Simulation summary

When the elementary step CH₃NH* + * → CH₃* + NH* on Si-terminated CoSi₂(111) is calculated with rev-vdW-DF2, the C-N separation at the saddle point for the dissociating bond is 2.24 Å, the imaginary frequency of the transition state (magnitude, rigid slab) is 459 cm-1, the q_Bader(ads) at the TS is -0.94 e and the ZPE difference between transition state and initial state is -0.16 eV.